{"formula": "Hf", "sg": "Fm-3m", "xc": "PBEsol", "lattice constant a [Å]": 4.413, "density [g/cm³]": 13.79, "mean distance to the nearest neighbour [Å]": 3.121, "experiment": "Hf (α, P63/mmc): density = 13.3 g/cm³"}
{"formula": "Fe8Co5Pd3", "sg": "Cmm2", "case": "+1.5% biaxial strain in the (001) plane", "xc": "PBE", "lattice constant a [Å]": 5.606, "lattice constant b [Å]": 8.536, "lattice constant c [Å]": 8.472, "density [g/cm³]": 8.689, "mean distance to the nearest neighbour [Å]": 2.448, "shortest distance from Fe to its first shell of neighbours [Å]": 2.393}